Task: estimate the SCAN result for tetragonal Ta₃Ag₂ in I4/mmm.
Answer: mean density of states in a window of roughly ±0.2 eV centred on E_F 0.585 states/eV per atom

Task: estimate the hybrid DFT (HSE06) result for trigonal Co₃Pd₂Fe₃ in P3m1 (at the lattice parameters of Co₃Pd₂Ge₃).
Answer: mean density of states in a window of roughly ±0.2 eV centred on E_F 0.371 states/eV per atom, spin polarization near the Fermi level -44.68 % and largest on-site spin moment 3.382 Bohr magnetons

Q: What does DFT (r2SCAN) give for rhombohedral Ti₂CoAl₂ in R3m?
A: The mean density of states in a window of roughly ±0.2 eV centred on E_F is 0.756 states/eV per atom, the spin polarization near the Fermi level is -6.08 % and the largest on-site spin moment is 1.068 Bohr magnetons.

Q: What does hybrid DFT (HSE06) give for tetragonal Sc₃Au₂In in P4/mmm?
A: The mean density of states in a window of roughly ±0.2 eV centred on E_F is 0.430 states/eV per atom.

Task: estimate the DFT (PBEsol) result for rhombohedral Fe₃Ni₅ in R3̄m (pressure: 5 GPa).
Answer: mean density of states in a window of roughly ±0.2 eV centred on E_F 0.897 states/eV per atom, spin polarization near the Fermi level -41.65 % and largest on-site spin moment 2.414 Bohr magnetons

Task: estimate the OFR2 result for orthorhombic LaY₂RhPd₂Al₃ in Amm2 (+3% strain along [001], no Poisson relaxation).
Answer: mean density of states in a window of roughly ±0.2 eV centred on E_F 0.732 states/eV per atom

Q: What does SG4 give for Ir3Al in I4/mcm?
A: The mean density of states in a window of roughly ±0.2 eV centred on E_F is 0.773 states/eV per atom.

Task: estimate the rVV10 result for Pt2In in P63/mmc (at 15 GPa).
Answer: mean density of states in a window of roughly ±0.2 eV centred on E_F 0.293 states/eV per atom

Task: estimate the SCAN result for monoclinic AuAsSe in P2₁/m (pressure: 6 GPa) (remark: doubtful).
Answer: mean density of states in a window of roughly ±0.2 eV centred on E_F 0.332 states/eV per atom

Q: What does optB88-vdW give for tetragonal ordered Pd₄Te₀.₅S₀.₅ in P4̄?
A: The mean density of states in a window of roughly ±0.2 eV centred on E_F is 0.486 states/eV per atom.

Q: What does hybrid DFT (HSE06) give for orthorhombic ordered LaCuAl₀.₅In₀.₅Ga₂ in Pmm2 (+0.75% (100) biaxial strain)?
A: The mean density of states in a window of roughly ±0.2 eV centred on E_F is 0.228 states/eV per atom, the strain energy is 1.202 meV/atom and the average in-plane stress (tensile positive) is 1.296 GPa.

Task: estimate the HISS result for WC-type MoC (+0.75% (0001) biaxial strain).
Answer: mean density of states in a window of roughly ±0.2 eV centred on E_F 0.146 states/eV per atom